{"formula": "Na3InI3Cl3", "sg": "#1", "xc": "DFT-r2SCAN", "average distance from I to its 4 nearest neighbors [Å]": 3.221}